{"formula": "Li2PrPb6", "sg": "F-43m", "xc": "r2SCAN", "volume [Å³/atom]": 28}